DFT results

Q: What does r2SCAN+rVV10 give for monoclinic RhGaSe3 in P2_1/m, No. 11?
A: The exfoliation energy per unit area is 18.4 meV/Å², the exfoliation energy is 44 meV per atom, the ionization potential of the 2D sheet is 5.80 eV and the χ (monolayer) is 4.74 eV.

Task: estimate the r2SCAN+rVV10 result for tetragonal IrBaB in P4/nmm, No. 129.
Answer: exfoliation energy per unit area 43.9 meV/Å², exfoliation energy 113 meV per atom, monolayer density of states at the Fermi level 0.38 per eV per atom, single-layer work function Φ 2.75 eV and monolayer thickness t (top to bottom atomic plane) 5.40 angstrom

Q: What does r2SCAN+rVV10 give for rhombohedral Pd3Ba8As in R-3m, No. 166?
A: The exfoliation energy per unit area is 34.3 meV/Å², the exfoliation energy is 214 meV per atom, the interlayer binding energy for an energetically more favourable stacking is 34.6 meV/Å², the monolayer density of states at the Fermi level is 1.06 per eV per atom and the single-layer work function Φ is 2.46 eV.

Task: estimate the r2SCAN+rVV10 result for monoclinic AlPtTe4 in C2/m, No. 12.
Answer: exfoliation energy per unit area 26.7 meV/Å², exfoliation energy 125 meV per atom, exfoliation energy E_exf with the layer frozen at its bulk geometry 39.7 meV/Å², interlayer binding energy for an energetically more favourable stacking 29.2 meV/Å² and monolayer density of states at the Fermi level 0.28 per eV per atom

Q: What does r2SCAN+rVV10 give for rhombohedral CuIrBa2 in R3m, No. 160?
A: The exfoliation energy per unit area is 36.7 meV/Å², the exfoliation energy is 151 meV per atom, the monolayer density of states at the Fermi level is 0.50 per eV per atom, the single-layer work function Φ is 2.81 eV and the single-layer total magnetization is 0.71 μB per formula unit.

Q: What does r2SCAN+rVV10 give for monoclinic Ga2Te5 in C2/m, No. 12?
A: The exfoliation energy per unit area is 18.2 meV/Å², the exfoliation energy is 88 meV per atom, the ionization potential of the 2D sheet is 5.14 eV and the χ (monolayer) is 3.99 eV.

Task: estimate the r2SCAN+rVV10 result for monoclinic Pd2NiBa6 in C2/m, No. 12.
Answer: exfoliation energy per unit area 33.2 meV/Å², exfoliation energy 198 meV per atom, monolayer density of states at the Fermi level 0.85 per eV per atom, single-layer work function Φ 2.36 eV and single-layer total magnetization 0.40 μB per formula unit

Task: estimate the r2SCAN+rVV10 result for monoclinic BiI2Cl in C2/m, No. 12.
Answer: exfoliation energy per unit area 9.8 meV/Å², exfoliation energy 57 meV per atom and interlayer binding energy for an energetically more favourable stacking 10.2 meV/Å²

Q: What does r2SCAN+rVV10 give for tetragonal SnSrF4 in P4/nmm, No. 129?
A: The exfoliation energy per unit area is 20.5 meV/Å², the exfoliation energy is 31 meV per atom and the ionization potential of the 2D sheet is 6.00 eV.

Q: What does r2SCAN+U+rVV10 give for CoO2 in C2/m?
A: The exfoliation energy per unit area is 22.4 meV/Å², the exfoliation energy is 51 meV per atom, the ionization potential of the 2D sheet is 8.69 eV and the χ (monolayer) is 7.14 eV.

Q: What does r2SCAN+rVV10 give for InSe in P-6m2?
A: The exfoliation energy per unit area is 15.1 meV/Å², the exfoliation energy is 53 meV per atom, the ionization potential of the 2D sheet is 6.27 eV and the χ (monolayer) is 4.21 eV.

Q: What does r2SCAN+rVV10 give for rhombohedral PtBa2Ge in R3m, No. 160?
A: The exfoliation energy per unit area is 29.7 meV/Å², the exfoliation energy is 128 meV per atom, the single-layer work function Φ is 2.57 eV, the monolayer thickness t (top to bottom atomic plane) is 3.99 angstrom and the monolayer strain on release from the crystal is 1.4 %.

Q: What does r2SCAN+rVV10 give for trigonal CoTe2 in P-3m1, No. 164?
A: The exfoliation energy per unit area is 39.1 meV/Å², the exfoliation energy is 159 meV per atom, the monolayer density of states at the Fermi level is 0.48 per eV per atom, the single-layer work function Φ is 5.21 eV and the monolayer thickness t (top to bottom atomic plane) is 2.96 angstrom.

Q: What does r2SCAN+rVV10 give for tetragonal Nb3Te2 in I4/mmm, No. 139?
A: The exfoliation energy per unit area is 29.2 meV/Å², the exfoliation energy is 72 meV per atom, the monolayer density of states at the Fermi level is 0.53 per eV per atom, the single-layer work function Φ is 3.90 eV and the monolayer thickness t (top to bottom atomic plane) is 5.97 angstrom.

Task: estimate the r2SCAN+rVV10 result for Au2TeS in Cm.
Answer: exfoliation energy per unit area 28.3 meV/Å², exfoliation energy 170 meV per atom, ΔV_vac across the monolayer 0.96 eV and monolayer thickness t (top to bottom atomic plane) 2.76 angstrom

Q: What does r2SCAN+rVV10 give for NiCo2Se6 in C2/m?
A: The exfoliation energy per unit area is 26.5 meV/Å², the exfoliation energy is 96 meV per atom, the exfoliation energy E_exf with the layer frozen at its bulk geometry is 40.9 meV/Å², the interlayer binding energy for an energetically more favourable stacking is 33.5 meV/Å² and the monolayer density of states at the Fermi level is 0.44 per eV per atom.

Task: estimate the r2SCAN+rVV10 result for ZrTeS in C2/m.
Answer: exfoliation energy per unit area 18.6 meV/Å², exfoliation energy 79 meV per atom and ionization potential of the 2D sheet 5.18 eV

Task: estimate the r2SCAN+rVV10 result for triclinic As2Te3O11 in P-1, No. 2.
Answer: exfoliation energy per unit area 21.9 meV/Å², exfoliation energy 65 meV per atom and ionization potential of the 2D sheet 7.02 eV

Q: What does r2SCAN+rVV10 give for monoclinic C4H18Ca2Cl4O8 in P2_1/c, No. 14?
A: The exfoliation energy per unit area is 23.0 meV/Å², the exfoliation energy is 40 meV per atom, the exfoliation energy E_exf with the layer frozen at its bulk geometry is 40.8 meV/Å², the ionization potential of the 2D sheet is 6.65 eV and the χ (monolayer) is 0.99 eV.

Q: What does r2SCAN+rVV10 give for triclinic C12H10Cu3N36O2 in P-1, No. 2?
A: The exfoliation energy per unit area is 39.7 meV/Å², the exfoliation energy is 53 meV per atom, the ionization potential of the 2D sheet is 7.27 eV and the χ (monolayer) is 5.63 eV.

Task: estimate the r2SCAN+rVV10 result for rhombohedral PuHICl in R3m, No. 160.
Answer: exfoliation energy per unit area 13.9 meV/Å², exfoliation energy 48 meV per atom, ΔV_vac across the monolayer 0.13 eV and monolayer thickness t (top to bottom atomic plane) 3.90 angstrom

Task: estimate the r2SCAN+rVV10 result for NiCrSe4 in C2/m.
Answer: exfoliation energy per unit area 25.0 meV/Å², exfoliation energy 91 meV per atom, exfoliation energy E_exf with the layer frozen at its bulk geometry 33.2 meV/Å², interlayer binding energy for an energetically more favourable stacking 26.7 meV/Å² and monolayer density of states at the Fermi level 0.28 per eV per atom

Task: estimate the r2SCAN+rVV10 result for triclinic C30H26Co3O16 in P-1, No. 2.
Answer: exfoliation energy per unit area 14.8 meV/Å², exfoliation energy 13 meV per atom, ionization potential of the 2D sheet 3.73 eV and χ (monolayer) 2.53 eV

Q: What does r2SCAN+rVV10 give for orthorhombic RhCaSr3 in C222_1, No. 20?
A: The exfoliation energy per unit area is 48.1 meV/Å², the exfoliation energy is 273 meV per atom, the monolayer density of states at the Fermi level is 0.72 per eV per atom, the single-layer work function Φ is 2.62 eV and the monolayer thickness t (top to bottom atomic plane) is 4.72 angstrom.